DFT results

* TiW2C3 (P6_3/mmc, no. 194): DFT (r2SCAN) density 12.14 g/cm³, cohesive energy 7.57 eV/atom, states at Fermi level 0.231 per eV per atom
* ZrNi3H4 (P6_3mc, no. 186): DFT (r2SCAN) density 6.95 g/cm³, cohesive energy 3.86 eV/atom, states at Fermi level 0.158 per eV per atom
* Ga2SbAs (Pmc2_1, no. 26): r2SCAN+rVV10 density 5.50 g/cm³, energy above competing phases 36 meV/atom, cohesive energy 3.27 eV/atom
* YNiTeO6 (P-31c, no. 163): DFT (r2SCAN) density 5.69 g/cm³, energy above competing phases -16 meV/atom, cohesive energy 5.06 eV/atom
* CoF2 (P42/mnm): DFT (r2SCAN) density 4.64 g/cm³, cohesive energy 4.41 eV/atom; vs experimental value: density 4.46 g/cm³ (298 K), cohesive energy 4.37 eV per atom (heats of formation)
* chalcopyrite CuBSe2: r2SCAN+rVV10 density 5.77 g/cm³, energy above competing phases 33 meV/atom, cohesive energy 4.15 eV/atom
* GdMnO3 (Pnma, no. 62): r2SCAN+U density 7.41 g/cm³, energy above competing phases -57 meV/atom
* RbScO2 (P6_3/mmc, no. 194): DFT-PBE density 4.50 g/cm³, energy above competing phases -7 meV/atom, cohesive energy 5.43 eV/atom